Simulation summary

formula & case & method & remark & result \\
\hline
O vacancy with 2 H added, near the interface between amorphous SiO$_2$ and the amorphous InGaZnO$_4$ beneath it (model 2) & within non-crystalline SiO$_2$, 1.8 Å from interface no. 2 & DFT (r2SCAN) & one site in one model; the passivant doesn't stay bonded at the defect; its depth differs with its charge; not checked against measurements & binding energy of 2 H relative to free atoms (positive = bound), with the Fermi level at the valence band maximum of amorphous InGaZnO$_4$ 7.85 eV; total detachment energy of 2 H to free atoms, Fermi level at midgap of amorphous InGaZnO$_4$ 6.34 eV \\
O vacancy with 2 added H atoms near the amorphous Al$_2$O$_3$/amorphous InGaZn$_4$O$_7$ interface & within non-crystalline Al$_2$O$_3$, 0.2 Å from interface no. 1 & HISS & one site in one model; a nearby site is lower; a lower state of another sort isn't counted; a lower structure may be missing; its depth differs with its charge; not checked against measurements & total binding energy with respect to 2 isolated H atoms (positive = stable), with the charge state held at +2 5.99 eV \\
an O vacancy with added 2 H near the interface of amorphous Al2O3 on amorphous InGa3Zn2O8 & 1.2 Å into the amorphous Al2O3 from interface 1 & HISS & one site in one model; includes a wider rearrangement of the stack; not checked against measurements & total binding energy with respect to 2 isolated H atoms (positive = stable), with the charge state held at +1 4.18 eV; total binding energy with respect to 2 isolated H atoms (positive = stable), with the charge state held at 0 4.21 eV; energy required to remove 2 H as free atoms, with E$_F$ at the CBM of amorphous InGa$_3$Zn$_2$O$_8$ 5.10 eV \\
an O vacancy with added 2 H near the interface of amorphous HfO2 on amorphous InGa3Zn2O8 & 6.3 Å into the amorphous InGa3Zn2O8 from interface 1 & hybrid DFT (HSE06) & one site in one model; a nearby site is lower; a lower state of another sort isn't counted; a lower structure may be missing; the passivant doesn't stay bonded at the defect; the defect moves or rebonds away from this site; includes a wider rearrangement of the stack; not checked against measurements & binding energy of 2 H relative to free atoms (positive = bound), with the Fermi level at the valence band maximum of amorphous InGa$_3$Zn$_2$O$_8$ 11.27 eV; total detachment energy of 2 H to free atoms, Fermi level at midgap of amorphous InGa$_3$Zn$_2$O$_8$ 8.41 eV \\
O vacancy with 2 added H atoms near the amorphous HfO$_2$/amorphous In$_3$GaZn$_2$O$_8$ interface & within non-crystalline In$_3$GaZn$_2$O$_8$, 0.5 Å from interface no. 2 & hybrid DFT (HSE06) & one site in one model; the defect moves or rebonds away from this site; a lower structure may be missing; not checked against measurements & total binding energy with respect to 2 isolated H atoms (positive = stable), with the charge state held at +2 4.47 eV \\